Within DFT-r2SCAN, Nb5Ru6Ge in Immm is found to have an unscreened Drude plasma frequency ħω_p of 3.12 eV, a minimum unscreened ħω_p over polarizations of 2.55 eV, a lowest plasmon energy of 23.58 eV, an opaque-surface solar absorptance α_sol of 40 %, a visible transmittance T_vis at a film thickness of 10 nm of 12 % and a spectral width of the indefinite-permittivity range of 0.00 eV.
YbGa5 in I4/mmm, #139 was studied in DFT-r2SCAN, where its unscreened Drude plasma frequency ħω_p equals 4.58 eV, its minimum unscreened ħω_p over polarizations equals 2.49 eV, its lowest plasmon energy equals 13.82 eV, its plasmonic quality factor −ε1/ε2 at 633 nm equals 0.05, its opaque-surface solar absorptance α_sol equals 37 % and its visible transmittance T_vis at a film thickness of 10 nm equals 15 %.
La2Au3GaAl4 in P-4m2, #115 was studied in DFT-r2SCAN, where its unsigned quadrupole coupling constant (QCC) of Ga equals 37.0 MHz and its highest pure quadrupole resonance frequency of gallium equals 18.5 MHz.
Within DFT-r2SCAN, CsMn5S8 in P1, #1 is found to have a me* (DOS) of 1.7 m₀, a conduction-band effective DOS at 300 K of 5.8e+19 per cm³, a ΔE to next CB (same spin) of 0.23 eV, an opposite-spin CB edge relative to the overall CB minimum of 0.04 eV, a valence-band hole effective mass of 2.0 m₀ and a DOS effective mass m*_DOS (holes) of 2.4 m₀.
1T-platinum diselenide in P-3m1, #164 was studied in r2SCAN+rVV10, where its average net Bader charge per Pt atom equals 0.16 e and its average net Bader charge per Se atom equals -0.08 e.
Within DFT-r2SCAN, Zr5Al2Sb in I4/mcm is found to have a number of electrons per f.u. not assigned to any atom of 0.03.
Within r2SCAN+U, K3Cu2F7 in I4/mmm, #139 is found to have an E_f of -2.50 eV atom⁻¹.
Within DFT-r2SCAN, Ag3F8 in P21/c, #14 is found to have a stiffness coefficient c46 of 1.2 GPa.